Within r2SCAN+rVV10, the reaction C(CH3)3* → H* + CH2C(CH3)2(g) (β-hydride elimination; the group's β H atom goes to the Ga atom that bore the alkyl) at two bonded surface atoms (Ga-C(CH3)3 and bare As) on otherwise adsorbate-free GaAs(110) surface (1.35 nm² slab cell) (remark: not checked against measurements; a higher saddle may lie on the way; a lower path may exist; the saddle covers only a later part of the step; the surface rearranged as it relaxed) is found to have an activation barrier of 1.23 eV.
Within r2SCAN+rVV10, the ligand transfer F* + Zn(C2H5)2 → C2H5* + ZnF(C2H5), which hands C2H5 to a top Hf atom (originally bonded to 6 F) on (100) facet of HfF₄ (lateral cell area of 1.52 nm²) (remark: this method missed its lab check on barriers; a higher saddle may lie on the way; the barrier may be largely the molecule's release from another site) is found to have an activation barrier (from the adsorbed state) of 0.10 eV, a transition-state energy (relative to the separated reactants) of -0.78 eV, a reverse barrier (from the adsorbed products) of 0.37 eV and an overall barrier (largest rise from any state to a later one, desorption included) of 2.01 eV.
Within RPBE//r2SCAN+rVV10, the reaction O-H* + AlMe3 → O-AlMe2* + CH4 (first ligand exchange) on hydroxylated rutile SnO₂(110) with 4.7 terminal and 4.7 bridging OH groups per nm² (1.29 nm² slab cell) (remark: r2SCAN+rVV10 missed its lab check on barriers; other bonds change too; sensitive to the slab's thickness) is found to have an activation barrier (from the adsorbed state) of 0.12 eV, a transition-state energy (relative to the separated reactants) of 0.15 eV, a reverse barrier (from the adsorbed products) of 2.07 eV and an overall barrier (largest rise from any state to a later one, desorption included) of 0.15 eV.
The etch step Cl2(g) → Cl (on 1 Hf and 1 O) + Cl (on 2 Hf), with the surface's Hf-O formed, and Hf-O parted (Cl2 breaking its Cl-Cl bond) on bare monoclinic HfO2(001) (1.06 nm² cell) was studied in r2SCAN+rVV10 (remark: not checked against measurements; a barrierless path may exist; a higher saddle may lie on the way; the saddle covers only a later part of the step; the saddle may be that of another motion; the surface is metastable, as it has a lower form), where its activation barrier (from the start of the path) equals 0.10 eV, its transition-state energy (relative to the separated reactants) equals -1.52 eV and its overall barrier (largest rise from any state to a later one) equals 0.10 eV.
The reaction Zn(C2H5)2(g) → ZnC2H5* + C2H5* (dissociative adsorption) at the two atoms of one dimer (bare As and bare As) on clean InAs(001)-β2(2×4) (the dimer is a top one, 2.96 nm² cell) was studied in r2SCAN+rVV10 (remark: this method missed its lab check on barriers; a lower path may exist), where its activation barrier (from the adsorbed state) equals 1.45 eV, its transition-state energy (relative to the separated reactants) equals 0.69 eV, its reverse barrier equals 2.22 eV and its overall barrier (largest rise from any state to a later one) equals 1.45 eV.
The etch step (*O)SiF3 + HF(g) + H2O(g) → *OH + H2O(g) + SiF4(g) (HF breaking the last Si-O back bond, with H2O as the proton's relay; once the site has reacted with 1 HF) on amorphous SiO₂ slab carrying 4.1 F atoms per nm² of surface (at the silicon atom originally bound to fluorine at 1.56, 1.57 and 1.57 Å and to oxygen at 1.61 Å, with the 1.61 Å bond being cleaved, 1.45 nm² slab model) was studied in RPBE//r2SCAN+rVV10 (remark: r2SCAN+rVV10 missed its lab check on barriers; one patch of a glass that a learned potential made; one site of one small amorphous model; the saddle may be that of another motion; the surface is metastable, as it has a lower form), where its activation barrier (from the adsorbed state) equals 0.50 eV, its transition-state energy (relative to the separated reactants) equals 0.36 eV, its reverse barrier (from the adsorbed products) equals 1.04 eV and its overall barrier (largest rise from any state to a later one, desorption included) equals 0.50 eV.
Within RPBE//r2SCAN+rVV10, the reaction WF6 → WF5* + F* (dissociative adsorption) on uncovered RuO₂(110) surface (1.18 nm² slab cell) (remark: r2SCAN+rVV10 missed its lab check on barriers; its electronic state is in doubt; r2SCAN+rVV10's magnetism here may be an artefact) is found to have an activation barrier (from the adsorbed state) of -0.07 eV, a transition-state energy (relative to the separated reactants) of 0.13 eV, a reverse barrier of 0.67 eV and an overall barrier (largest rise from any state to a later one) of 0.21 eV.
Within rev-vdW-DF2 on r2SCAN+rVV10 geometries, the reaction Si-O + H2 → Si-H + H-O of one molecule with one Si-O bond in amorphous Hf2Si2O5N2 (at the bond with the lowest transition state found) (remark: barely checked against measurements; a learned potential made the glass; probably about 0.2 eV too low, to judge by coupled cluster on molecules; the search is unsure in glasses with a metal; the attacked bond doesn't fully break; a higher saddle may lie on the way; includes the molecule's move from another atom, where it may react more easily) is found to have an activation barrier (from the molecule's lowest state beside the bond) of 0.65 eV.